DFT results

Calculations on RaAgSF (space group P4/nmm) with revTPSS yield a computed minimum direct band gap of 1.245 eV.

With revTPSS, we obtain for the (110) surface plane of SrCaMgAsSb (space group Cmc21) (8.7 Å slab) a computed Eg of 0.96 eV.

With r2SCAN+rVV10, we obtain for the neutral platinum vacancy in Fr2PtTe2 (space group Immm) (35-atom supercell, elemental reference states) a formation enthalpy of 2.06 eV.

With DFT-PBEsol, we obtain for the neutral cadmium vacancy (site 4 of 6) in Cd6Zn2SSe7 (space group P3m1) (48-atom supercell) (remark: doubtful) a total spin moment ms of the cell of 0.276 μ_B and a largest single-site spin moment (m_max) of 0.050 μ_B.

Calculations on the neutral lithium interstitial in Hf2TiV2Se10 (space group P-3m1) (45-atom supercell) with r2SCAN+D3(BJ) yield a density of electronic states g(E) within roughly 0.4 eV on either side of the Fermi level of 0.430 states/eV per atom, a spin polarization near the Fermi level of 54.26 %, a total spin moment ms of the cell of 6.671 μ_B and a largest single-site spin moment (m_max) of 1.532 μ_B.

Calculations on Li2AgAsSeS3 (space group Cm) with PET-MAD-S 1.6 (machine-learned potential) yield a V/N of 21.6 Å3/atom.

Calculations on the (11-20) surface plane of delafossite copper(I) aluminate (space group R-3m) (7.1 Å slab) with hybrid DFT (HSE06) yield a computed Eg of 2.96 eV.

Calculations on CaMnNiP2 (space group I-4m2) with DFT (r2SCAN) (remark: doubtful: it relaxed to a cell whose proportions differ from the given one's by over 8%) yield a V/N of 15.4 Å3/atom.

With DFT (r2SCAN), we obtain for aluminum-site cobalt (11-fold site) in IrAl3 (space group P63/mmc) (1.85% Co doping) a length of lattice vector a of 4.257 Å, a unit cell dimension c of 7.765 Å, an average nearest-neighbor distance at the 11-coordinate dopant site of 2.640 Å and a ΔV_atom/V_atom of -0.355 %.

With DFT (r2SCAN), we obtain for the (11-20) surface plane of HfTi2SiC4 (space group P3m1) (6.7 Å slab) an electron affinity of 3.02 eV.

With HISS+SOC, we obtain for a (100) film of AuIn3 (thickness ~10 Å, Sn replacing the outermost In atoms) a workfunction of 4.39 eV.

Calculations on a neutral phosphorus-on-cadmium antisite in Li4CdP2 (space group R-3m) (28-atom supercell, elemental reference states) with WC (remark: doubtful: it includes the strain energy of another functional's geometry) yield a formation enthalpy of 0.32 eV.

Calculations on ScNbFeSi2 (space group C2/m) with hybrid DFT (HSE06) yield a density of electronic states g(E) within roughly 0.4 eV on either side of the Fermi level of 0.497 states/eV per atom.

With DFT-PBEsol, we obtain for the (100) surface plane of SrLaCo (space group Cmcm) (5.9 Å slab) (remark: doubtful: a label or description may not fit the structure that was computed) a density of electronic states g(E) within roughly 0.2 eV on either side of the Fermi level of 1.324 states/eV per atom, a spin polarization near the Fermi level of 3.27 % and a largest single-site spin moment (m_max) of 0.903 μ_B.

With DFT-PBEsol, we obtain for the (010) surface plane of YWN3 (space group Pmc21) (11.8 Å slab) an electron affinity of 3.79 eV.

Calculations on a sheet of PH4I (space group P4/nmm) (1-layer) with r2SCAN+D3(BJ) yield a cleavage energy Ecl of 0.49 J/m^2.